DFT results

* reduced-density amorphous InGaZnO4 (ρ = 4.75 g cm⁻³), Zn atom (bonded to 4 O; 3.63 Å from the defect) at interstitial H (charge -1; as a hydroxyl; nearest metals Zn at 2.5 Å, Zn at 2.5 Å, Zn at 3.2 Å, Ga at 3.6 Å and In at 3.6 Å): HSE06 on r2SCAN geometries (remark: such values missed their lab check; a learned potential made the glass; metals trap two of the electrons, and in HSE06 such forms are almost never as stable as charge +1) ⁶⁷Zn quadrupole coupling constant (C_Q) -15.9 MHz
* gaseous YO(OH), name: hydroxooxoyttrium: ωB97X-D3(BJ) zero-point vibrational energy 0.401 eV
* α-Al2O3 in R-3c, N_O defect, charge 0, spin 1/2, about C2 symmetry, nucleus: Al with 5 O at 1.84 to 2.02 Å and 1 N at 2.02 Å, 2.02 Å from the atom with the most spin, mean of 2 alike: DD-PBE0 on HSE06 geometries (remark: the sign means little, as η is near 1) ²⁷Al quadrupolar coupling constant -2.97 MHz
* Si (Fd-3m) with As on 1.85% of the Si sites (9.2×10²⁰ cm⁻³), periodic array of neutral dopants, at the undoped r2SCAN lattice, no spin-orbit coupling: LAK on r2SCAN geometries (remark: the same calculation in HSE06 missed its lab check) calculated host band gap change from the same number of free electrons alone (jellium countercharge, no dopant atoms) -0.005 eV, optical effective mass of the undoped host with the same number of electrons added in a jellium background 0.379 m0, unscreened plasma frequency of the undoped host with the same number of electrons in a jellium background 1.83 eV
* gas-phase abstraction Ni(acac)2 + CH3 → Ni(CH3C(O)CHC(CH2)O)(acac) + CH4, acac: acetylacetonate: ωB97X-D3(BJ) new C–H bond length in the second product 1.10 angstrom, C–H Mayer bond order in the second product (new bond) 1.00, charge on the carbon centre in the second product by Hirshfeld partitioning -0.17 e
* dried amorphous SiO2, with strained, exposed Si and 1.4 free OH per nm², F atom (bonded to Si of the surface) of reacted SiF4 (split into F3Si (on O) and F (on Si)), coverage 0.69 per nm²: PBEsol ΔSCF on r2SCAN+rVV10 geometries (remark: its lab check passed, but had no case like this; one small patch, and a learned potential made the glass; the surface is metastable, as it has a lower form; other products may be lower) F 1s XPS binding energy referred to the vacuum level of the surface before adsorption and calibrated to a single measured peak 692.71 eV
* solid Ga(C14H28NSi3)(Et)2 (C14H28NSi3 has SMILES C[Si](C)(C)[C-]([Si](C)(C)C)[Si](C)(C)c1ccccn1), molecular crystal, space group P-1, 2 formula units per primitive cell, hypothetical packing copied from the Al analogue: rev-vdW-DF2 (remark: this method missed its lab check on differences between like compounds; this functional's sublimation energies depend on the pseudopotentials) electronic sublimation energy (no vibrational corrections) 135.8 kJ/mol, subl. enthalpy (298 K, ΔE_static − 2RT approximation) 130.8 kJ/mol, cohesive energy of the crystal relative to unrelaxed molecules 139.7 kJ/mol, molecular relaxation energy (gas-phase minimum minus isolated molecule at its crystal geometry) -3.9 kJ/mol
* bare TiN(100), (2,4-dimethylpentadienyl)(ethylcyclopentadienyl)ruthenium adsorbed on a full inhibitor layer of pyridine (bound by pyridine → C5H4N* + ½ H2; 4.5 per nm²), less one molecule per cell,, 1.78 nm² cell: r2SCAN+rVV10 (remark: its electronic state is in doubt) minimum interatomic distance between Ru of the adsorbed molecule and H of the inhibitor layer 3.00 angstrom, Ru height of the precursor above the pristine layer's top heavy atom 3.2 angstrom, net QTAIM (Bader) charge of the adsorbed species 0.01 e
* monolayer In2S3 in the α-In2Se3 structure, at -1% biaxial strain, in a form that is polar, but stacked as AbBaC, on the polar form's lattice: r2SCAN+rVV10 (remark: not checked against measurements) energy relative to the polar phase 5.95 meV per 5-atom cell
* an isolated pair of neutral Nb and La atoms, lowest electronic state found, head-on collision, by centre-of-mass energy: scalar-relativistic Hartree-Fock (remark: not checked against measurements) minimum internuclear distance at a collision energy of 3000 eV 0.511 angstrom
* BN(CH3)2* → N(CH3)2* + B* on Mo(111): optB88-vdW//rev-vdW-DF2 (remark: the same calculation in rev-vdW-DF2 missed its lab check) intrinsic activation energy of the surface step, from the adsorbed reactant 1.09 eV
* lanthanum-doped wurtzite Ga0.75Sc0.25N (4.17% of cation sites), zero external stress, random alloy modelled by one Ga34Sc12La2N48 SQS, no domain walls: LDA (remark: the same calculation in r2SCAN+rVV10 missed its lab check) d33 piezoelectric coefficient 11.8 pm/V, d31 piezoelectric coefficient -4.8 pm/V, d15 piezoelectric coefficient -4.9 pm/V, d33,f of a substrate-clamped film along the c axis 7.12 pm/V
* MgAlSi in Pnma, (110) top surface, current in that plane and perpendicular to [1-10], single crystal with fully diffuse surfaces: r2SCAN + a Boltzmann size-effect model (remark: not checked against measurements; its bulk resistivity comes from a calculation that missed its lab check) resistivity at 295 K for a film thickness of 5 nm 25.6 μΩ cm, resistivity at 295 K for a film thickness of 10 nm 18.5 μΩ cm, resistivity at 295 K for a film thickness of 20 nm 14.4 μΩ cm
* gas-phase reaction Co(acac)(C4H6) → Co(C4H6) + acac, C4H6: butadiene, acac: acetylacetonato: a collision-limit estimate on PBE0-D3(BJ) (remark: not checked against measurements; a ground state's spin is unsure) log10(k∞,max/s⁻¹) at 200 °C -25.2, log10(k∞,max/s⁻¹) at 300 °C -17.2, log10(k∞,max/s⁻¹) at 400 °C -11.6
* the gas-phase dissociative ionization e⁻ + Zn(NEt2)2 → Zn(NEt2) + NEt2⁺ (rearranged) + 2 e⁻: PBE0-D3(BJ)//ωB97X-D3(BJ) (remark: not checked against measurements) 0 K thermochemical limit for the reaction 8.16 eV
* beta-Si3N4, Y_Si defect, charge +1, spin 1, about Cs symmetry, nucleus: Y with 7 N at 2.20 to 2.91 Å, part of the defect, 4.05 Å from the atom with the most spin: r2SCAN on HSE06 geometries spin density integrated over the atom's Voronoi cell 0.001 electrons
* ZnO, Va_Zn-Ga_Zn, charge state +1, S = 1, approximately Cs symmetry: PBEsol on HSE06 geometries combined contribution of all gallium atoms to the net spin magnetisation 0.00 electrons, combined contribution of all oxygen atoms to the net spin magnetisation 1.73 electrons, combined contribution of all zinc atoms to the net spin magnetisation 0.27 electrons
* gas-phase reaction NH3 + cyclo[OSiH2OSiH2OSiH2] → NH2SiH2OSiH2OSiH2OH, second reactant: a molecular model of a siloxane ring of three Si; surface modeled: silica: transition-state theory with Eckart tunneling on ωB97M-V//ωB97X-D3(BJ) (remark: not checked against measurements) log10 of the ratio of reaction rate to collision rate at 100 °C in the high-pressure limit -20.2, log10 of the ratio of reaction rate to collision rate at 200 °C in the high-pressure limit -16.7, log10 of the ratio of reaction rate to collision rate at 300 °C in the high-pressure limit -14.4, log10 of the ratio of reaction rate to collision rate at 400 °C in the high-pressure limit -12.8
* HfO2/SiO2 on Si(001), model's 22 O atoms bonded to two Si in the amorphous SiO2 on the channel's lower face in a stack: PBEsol on HSE06 geometries (remark: atoms' shifts narrowly missed their lab check; one small model of the interface; includes this model's interface dipole) average initial-state O 1s BE shift vs. the mean BE inside a-SiO2 on the channel's top face 0.05 eV, lowest O 1s binding energy shift in the initial-state approximation with respect to the average line position within the amorphous SiO2 on top of the channel -0.59 eV, maximum initial-state O 1s core-level shift relative to the mean line inside the amorphous SiO2 on the upper face of the channel 0.71 eV
* second transition state in the aqueous cleavage of the Si-O bond of Si(OH)-O at a bridgehead of the cage Si(OSiH2O)3SiH (a cluster model of SiO2) by OH⁻, 3 further explicit waters, etchant at 1 mol/L, associative path; at this point: Si-O breaks: B3LYP-D4/C-PCM distance between the central Si and the leaving O 2.328 angstrom, magnitude of the imaginary wavenumber 187 1/cm
* Ir in Fm-3m, B_i diffusion, B2H6 and H2 partial pressures of 1 bar each, dilute-solution approximation, compound formation neglected: RPBE + harmonic transition-state theory on rescaled r2SCAN geometries and vibrations (remark: the same calculation in r2SCAN missed its lab check on diffusivities; beyond the dilute limit, so only a formal value) log₁₀[Φ/(atoms m⁻¹ s⁻¹)] at 400 °C 5.6, log₁₀[Φ/(atoms m⁻¹ s⁻¹)] at 800 °C 14.0
* antipolar o-HfO2 (001) film (Pbca, freestanding, 6 cation layers thick), clean surfaces, biaxial strain ε = +3%, indices of the 10.0 × 5.2 × 5.0 Å bulk cell: r2SCAN+rVV10 (remark: not checked against measurements) specific surface energy (mean of both faces, relative to the equally strained crystal) 2.1 J m⁻², total energy referenced to the zero-strain bulk monoclinic phase (space group P21/c) 722.7 meV per cation, energy of the corresponding bulk at the same strain with respect to unstrained monoclinic (P21/c) bulk 116.4 meV per cation, vacuum-level difference ΔE_vac between the two sides (absolute value) 0.00 eV
* reaction RhF6* + Zn* → RhF5* + ZnF* on the Rh(111) surface: rev-vdW-DF2 (remark: this method puts whole depositions too far uphill) ΔEr (each adsorbed species calculated separately) -1.78 eV
* tetragonal P42/nmc HfO2 co-doped with La on 6.25% of cation sites and F on 3.12% of anion sites, zero pressure, one Hf30La2O62F2 SQS: HSE06 (remark: not checked against measurements; the tetragonal cell is distorted, and is tetragonal only on average) pseudocubic lattice parameter, shortest axis 5.121 angstrom, middle pseudocubic lattice parameter 5.122 angstrom, pseudocubic long-axis length 5.291 angstrom
* NiAl (CsCl prototype), Σ3 (112)[1-10] symmetric tilt GB, B interstitial, most stable interstitial site, solute coverage of 1 atom per 0.80 nm²: r2SCAN (remark: not checked against measurements) segregation energy relative to an interstitial site in bulk NiAl (negative = favourable) -1.83 eV
* Cl atom loss from the rearranged gas-phase CClBr3⁺ ion to give CBr3⁺: ωB97M-V//ωB97X-D3(BJ) (remark: not checked against measurements; the ion is at best metastable) dissociation energy (T = 0 K) 0.61 eV
* the reaction N2H4* → NH2NH* + H* on Ru(0001) precovered with 2.5 acac per nm², 1.59 nm² cell, acac: acetylacetonate: r2SCAN+rVV10//rev-vdW-DF2 (remark: the same calculation in rev-vdW-DF2 missed its lab check on clean surfaces' barriers; the barrier may be too high, as the path starts above the reactants' lowest state; any barrier to entering the layer is left out) saddle-point energy with respect to the gaseous reactant -1.12 eV
* Si(001)-2x1:H, reaction GaCl3(g) + H* → GaCl2* + HCl(g) (exchange with a surface group; the two bonds swap partners) at a surface Si atom, in-plane supercell area 2.36 nm²: r2SCAN+rVV10 (remark: not checked against measurements) activation energy from the adsorbed state 1.19 eV, TS energy vs. separated reactants 0.53 eV, reverse barrier from the adsorbed products 0.72 eV, overall activation energy, largest rise from any state to a later one, with desorption included 1.19 eV
* the aqueous cleavage of the Si-N bond of Si(NH2)2F-NHSiH3 (a cluster model of silicon nitride) by HF with acetic acid, 3 further explicit waters, etchant at 1 mol/L, its parts already together, associative path: ωB97M-V/C-PCM//B3LYP-D4 (remark: this method missed its lab check) Gibbs free energy of TS5 (H transfer) relative to the separated reactants at 25 °C -73.4 kJ/mol, ΔG for forming the fifth intermediate, an adduct, from the separate reactants at 25 °C -91.1 kJ/mol, free-energy change at 25 °C on going from the separated reactants to the sixth transition state (cleavage of the Si-N bond) -66.2 kJ/mol, ΔGPC relative to isolated reactants (T = 25 °C) -84.4 kJ/mol
* additional O atom in a-TaC, in one cell, at the highest saddle of the easiest endless path, with nearby atoms Ta 1.89, Ta 2.03, C 2.30 Å away, without zero-point energy: RPBE on rescaled r2SCAN geometries (remark: not checked against measurements; the glass itself settled at a site, which makes this unsure; a most stable site has a host atom moved to another place, and a lower one may have been missed; for H in metallic glasses such barriers are mostly above the measured ones; a learned potential made the glass) activation energy of the diffusion coefficient 3.48 eV
* gas-phase fragmentation of the PtH2⁻ anion to PtH⁻ and atomic hydrogen: ωB97M-V//ωB97X-D3(BJ) (remark: not checked against measurements) dissociation energy (T = 0 K) 2.66 eV
* surface step CH3CH2CH3(ads) → CH3CH2CH2(ads) + H(ads) on CsCl-structured RuSi(110) with mixed Ru/Si termination: optB88-vdW//rev-vdW-DF2 (remark: not checked against measurements) ΔEr (each adsorbed species calculated separately) 0.62 eV